LiNaZnS2 in C2/c was studied in DFT (PBEsol), where its mean atomic volume equals 21.5 Å³ per atom. ordered W0.5Mo0.5C in Amm2 was studied in PET-OMat-S (machine-learned potential), where its mean atomic volume equals 10.5 Å³ per atom.